r²SCAN run on 3C-SiC (space group F-43m), Rh on Si's site, net spin 0 μB at charge +1 and 1 μB at charge 0 (remark: such values missed their lab check) finished: relaxation energy (charge +1, from the geometry of charge 0) = 0.27 eV, Huang Rhys factor (charge +1, from the geometry of charge 0) = 3.9, effective phonon energy (charge +1, along the +1/0 configuration coordinate) = 59 meV, relaxation energy (charge 0, from the geometry of charge +1) = 0.26 eV, Huang Rhys factor (charge 0, from the geometry of charge +1) = 3.7, effective phonon energy (charge 0, along the +1/0 configuration coordinate) = 60 meV
r²SCAN-D4/SMD//B3LYP-D4 run on the aqueous cleavage of the Si-O bond of Si(OH)2F-OSi(OH)3 (a cluster model of SiO2) by F⁻, no further explicit waters, etchant at 1 mol/L, associative path (remark: this method missed its lab check; with so few waters the barrier may be far off) finished: Gibbs energy barrier at 25 °C (largest rise from the reactants or any minimum reached first) = 64.5 kJ/mol, log10 of the Eyring rate per bond in s⁻¹ (25 °C, 1 mol/L of etchant) = 1.5
harmonic transition-state theory on rev-vdW-DF2 run on the reaction MoHCp(CO)3* → MoHCp(CO)2* + CO* on Mo(110) precovered with 9.1 CO per nm², 1.75 nm² cell (remark: this method missed its lab check on clean surfaces' barriers; the saddle has no imaginary mode on a rigid slab; any barrier to entering the layer is left out; may be too fast, as any rise to the separated fragments isn't counted) finished: log10 of the reaction probability per collision from the gas (300 °C, if the layer doesn't block it) = 0.0
HISS run on tetragonal strontium titanium trioxide (space group No. 140), Au replacing Ti, net spin 1 μB at charge 0 and 0 μB at charge -1 (remark: one charge is never the lowest (negative U); depends on the cell's size; may include a distortion of the host itself; such values missed their lab check) finished: vertical emission energy if radiative (electron capture at charge 0) = 0.50 eV, vertical photoionization energy (electron release from charge -1) = 3.21 eV, vertical emission energy if radiative (hole capture at charge -1) = 0.84 eV, vertical photoionization energy (hole release from charge 0) = 3.56 eV
r²SCAN run on zinc blende Al0.67Sc0.33N with C on 4.17% of the anion sites and O on 4.17% of the anion sites, stress-free, one quasi-random Al32Sc16C2N44O2 cell (remark: not checked against measurements) finished: energy relative to the wurtzite phase = 120.5 meV per formula unit
PBEsol ΔSCF on r²SCAN+rVV10 geometries run on bare monoclinic ZrO2(-111), C atom (in C2H5; bonded to 2 H and C, and to Zr of the surface; C-C 1.52 Å, C-surface Zr 2.27 Å) of the adsorbed product of the step ZnEt* → Zn* + Et* (earlier: ZnEt2 dissociates at its bond to Et), coverage 0.75 per nm² (remark: not checked against measurements; the product may have lower forms) finished: core-level C 1s binding-energy shift (relative to C bonded to 3 H and C in gaseous ZnEt2) = -2.67 eV
GGA-PBEsol run on amorphous InGaZnO4 with a surface OH density of 6.9 nm⁻², band of the Ga-O stretch of OH bonded to Ga (one mode per cell) at the reacting site after the step O-H* + Si(OEt)4 → O-Si(OEt)3* + EtOH, 1.2 nm² cell (remark: one small patch, and a learned potential made the glass; the product may have lower forms) finished: mean length of the stretching bonds = 1.780 Å
LAK on r²SCAN geometries run on amorphous ternary oxide containing indium and zinc in a mole ratio of 2 to 1, In atom (bonded to 5 O; 3.75 Å from the defect) at an O vacancy holding one H (charge +1; as H on metal; the missing O was bonded to 3 In and 1 Zn; nearest metals In at 1.9 Å, In at 2.3 Å, In at 2.3 Å, Zn at 2.7 Å and In at 3.3 Å) (remark: such values missed their lab check, which had only other elements; a learned potential made the glass) finished: quadrupole coupling C_Q of ¹¹⁵In = 170 MHz
harmonic transition-state theory on RPBE//rev-vdW-DF2 run on the reaction Ru(acac)3* → Ru(CH3C(O)CHC(CH2)O)(acac)2* + H* on Ru(0001) precovered with 15.7 Si per nm², 1.59 nm² cell, acac: acetylacetonate (remark: the search may have missed a lower arrangement of the layer; the reactant is unbound in this method, so this means little) finished: log10 of the forward rate constant in s⁻¹ (200 °C) = 5.1, log10 of the forward rate constant in s⁻¹ (300 °C) = 6.3, log10 of the forward rate constant in s⁻¹ (400 °C) = 7.3
r²SCAN run on TaSi2 (tantalum disilicide) (space group No. 180), V_Si–Cl complex, Cl next to 5 Ta and 7 Si finished: Bader charge of Cl = -0.78 e, Bader volume of Cl = 15.5 Å³
r²SCAN on HSE06 geometries run on β-gallium sesquioxide (space group No. 12), Pb replacing Ga, charge 0, spin 1/2, on the Ga site with 6 O at a mean 2.00 Å, about Cs symmetry, nucleus: Ga with 6 O at 1.92 to 2.08 Å, 6.13 Å from the atom with the most spin, mean of 2 alike (remark: this charge is never the stable one; the isotropic part lacks core polarization; in a test radical the isotropic part was over 25% off the all-electron value) finished: isotropic ⁶⁹Ga hyperfine coupling a = 16.7 MHz, axial ⁶⁹Ga hyperfine coupling b (A∥ = a + 2b) = 0.20 MHz
r²SCAN with semicore states run on amorphous In-Ga-Zn oxide (In:Ga:Zn = 2:3:1), O atom (bonded to 2 Ga and 1 Zn at 1.84 to 1.94 Å), defect-free, quenched sample 3 (remark: such values missed their lab check; a learned potential made the glass) finished: quadrupole coupling C_Q of ¹⁷O = 4.41 MHz
rev-vdW-DF2 run on one sulfur atom adsorbed on the bare (0001) face of β-phase Si3N4 (remark: not checked against measurements; a lower site may have been missed; the adatom is metastable, as it's lower once it enters or rearranges the surface; the surface is metastable, as it has a lower form) finished: adsorption energy from the free atom (negative if bound) = -3.852 eV
LAK on r²SCAN geometries run on amorphous InGaZnO_x (In/Ga/Zn molar ratio 4/1/1), O atom (bonded to 4 In at 2.06 to 2.25 Å), defect-free, quenched sample 6 (remark: such values missed their lab check; a learned potential made the glass) finished: quadrupole coupling C_Q of ¹⁷O = 1.88 MHz
transition-state theory on rev-vdW-DF2//r²SCAN+rVV10 run on F-covered amorphous Al2O3 (7.2 F atoms/nm²), ligand transfer F* + AlCl2(CH3) → Cl* + AlFCl(CH3), which hands Cl to a top Al atom (originally bonded to 2 O and 2 F), 1.11 nm² cell (remark: r2SCAN+rVV10 missed its lab check on barriers; a higher saddle may lie on the way; one patch of a glass that a learned potential made; the products lie above the transition state; the surface is metastable, as it has a lower form) finished: log10 of the rate constant of crossing the barrier in s⁻¹ (from the adsorbed state, 150 °C) = 5.6, log10 of the rate constant of crossing the barrier in s⁻¹ (from the adsorbed state, 250 °C) = 6.9, log10 of the rate constant of crossing the barrier in s⁻¹ (from the adsorbed state, 350 °C) = 7.8
RPBE + transition-state theory with a kT/h prefactor run on an O vacancy near the interface of SiO2 on the polar faces of GaN, 1.1 Å into the amorphous SiO2 from interface 2, the N face, (000-1), of GaN against SiO2, total charge 0, reaction: Si-Si + H2 → Si-H + H-Si (remark: one path at one site in one model; not checked against measurements) finished: log10 of the zero-point-corrected forward rate per second (at 125 °C) = -20.0, log10 of the zero-point-corrected forward rate per second (at 400 °C) = -6.3, log10 of the zero-point-corrected reverse rate per second (at 125 °C) = -5.9, log10 of the zero-point-corrected reverse rate per second (at 400 °C) = 2.0
r²SCAN ΔSCF on r²SCAN+rVV10 geometries run on bare Ta(110), surface Ta atom (bonded to H and 10 Ta, and to Br of the adsorbate; 0.1 Å above the adsorbate-free surface's top heavy atom) beside reacted HBr (split into Br (on Ta) and H (on Ta)), coverage 0.81 per nm² (remark: other products may be lower) finished: core-level Ta 4f7/2 binding energy (from the Fermi level, calibrated to one measured line) = 22.19 eV, core-level Ta 4f7/2 binding-energy shift (relative to the substrate's own line) = 0.63 eV, initial-state part of the Ta 4f7/2 shift (relative to the substrate's own line) = 0.74 eV, final-state (screening) part of the Ta 4f7/2 shift (relative to the substrate's own line) = -0.11 eV
r²SCAN on HSE06 geometries run on ZnO (zinc monoxide), Cu replacing Zn next to S replacing O, charge +1, spin 1, about Cs symmetry, nucleus: Zn with 3 O at 1.94 to 1.95 Å and 1 S at 2.29 Å, 3.72 Å from the atom with the most spin, mean of 2 alike (remark: another electronic state than HSE06's; the isotropic part lacks core polarization) finished: isotropic ⁶⁷Zn hyperfine coupling a = -4.00 MHz, axial ⁶⁷Zn hyperfine coupling b (A∥ = a + 2b) = -0.53 MHz
r²SCAN ΔSCF run on monoclinic hafnium(IV) oxide (space group No. 14), Lu replacing Hf next to Sn replacing Hf, charge -1, atom: O with 1 Sn at 2.00 Å, 1 Hf at 2.08 Å and 1 Lu at 2.16 Å, 2.0 Å from the defect (remark: such values missed their lab check) finished: core-level O 1s binding-energy shift (relative to the same site in the perfect crystal) = -0.39 eV, core-level O 1s binding-energy shift (relative to the mean over O's sites in the perfect crystal) = -0.64 eV, initial-state part of the O 1s shift (relative to the same site in the perfect crystal) = -0.37 eV, final-state (screening) part of the O 1s shift (relative to the same site in the perfect crystal) = -0.02 eV
rev-vdW-DF2 + harmonic transition-state theory run on outward diffusion of O at the Al-terminated NiAl(100) surface, 1.5 O atoms/nm², from its most stable site up to 2.15 Å deep to that on the surface (remark: not checked against measurements; run without spin, though it may be magnetic) finished: log10 of the rate constant in s⁻¹ (200 °C) = 6.9, log10 of the rate constant in s⁻¹ (300 °C) = 8.0, log10 of the rate constant in s⁻¹ (400 °C) = 8.8
r²SCAN run on amorphous Ga-Zn oxide (Ga:Zn = 5:1), Ga atom (bonded to 4 O; 2.84 Å from the defect) at interstitial H (charge +1; as a hydroxyl; nearest metals Ga at 2.3 Å, Zn at 2.3 Å, Ga at 2.6 Å, Ga at 2.7 Å and Ga at 2.8 Å) (remark: not checked against measurements; a learned potential made the glass; includes a lasting rearrangement of the glass; without the cell's charged background, about 0.2 eV higher per unit of positive charge; with the core hole its sign may differ) finished: initial-state Ga 1s binding-energy shift (relative to its element's mean in the defect-free film) = -0.18 eV, initial-state Ga 1s binding-energy shift (relative to the same atom without the defect) = -0.16 eV
r²SCAN run on GaP (gallium monophosphide), O replacing P next to interstitial H, charge +2, Cs symmetry, atom: the defect's H, with 1 O as neighbours finished: on-site force constant (stiffest axis, with all other atoms held) = 44.7 eV/Å², on-site force constant (middle axis, with all other atoms held) = 3.48 eV/Å², on-site force constant (softest axis, with all other atoms held) = 1.15 eV/Å², harmonic zero-point energy with H less that with D = 88 meV
HSE06 run on wurtzite GaN (space group P63mc), Fe on Ga's site next to interstitial N, charge 0, spin 2, about Cs symmetry, nucleus: N with 3 Ga at 1.92 to 1.95 Å and 1 Fe at 1.99 Å, 1.99 Å from the atom with the most spin, mean of 2 alike finished: net p spin on the atom (in its PAW sphere) = 0.067 electrons
LAK ΔSCF on r²SCAN geometries run on amorphous Ga-Zn oxide (Ga:Zn = 1:2), O atom (of those within 4 Å) whose 1s level changes most at an O vacancy holding one H (charge +1) (remark: not checked against measurements; a learned potential made the glass; some sites include a lasting rearrangement of the glass) finished: scatter (1σ) of the core-level O 1s binding-energy shift (over 21 sites) = 0.34 eV